Simulation summary

According to r2SCAN ΔSCF on r2SCAN+rVV10 geometries, a surface O atom (bonded to 3 Hf, and to Zr of the adsorbate; 1.1 Å below the adsorbate-free surface's top heavy atom) beside the adsorbed product of the step O-H* + ZrCp(NMe2)3 → O-Zr(C5H5)(NMe2)2* + HNMe2 on hydroxyl-covered monoclinic HfO₂(1̄11) with OH densities of 2.3 nm⁻² (terminal) and 2.3 nm⁻² (bridging) (surface coverage 0.76 nm⁻²) (remark: its lab check passed, but had no case like this; the product may have lower forms) has a binding energy E_b of the oxygen 1s level with respect to the vacuum level of the surface without adsorbates (calibrated to one measured line) of 535.12 eV, an O 1s CLS relative to the substrate component of -0.09 eV, an initial-state contribution to the O 1s core-level shift relative to the substrate peak of -0.03 eV and an O 1s core-level shift from the substrate line (final-state part only) of -0.06 eV.
According to HSE06 ΔSCF on r2SCAN+rVV10 geometries, a surface O atom (bonded to H and Al, and to Hf of the adsorbate; accepting an H bond from O; level with the adsorbate-free surface's top heavy atom) beside intact adsorbed HfCl4 on hydroxylated α-Al₂O₃(11̄02) surface with 4.1 terminal and 4.1 bridging OH groups per nm² (surface coverage 0.82 nm⁻²) (remark: its lab check passed, but had no case like this; a bond of the surface opens) has a binding energy E_b of the oxygen 1s level with respect to the vacuum level of the surface without adsorbates (calibrated to one measured line) of 536.84 eV and an O 1s CLS relative to the substrate component of 1.08 eV.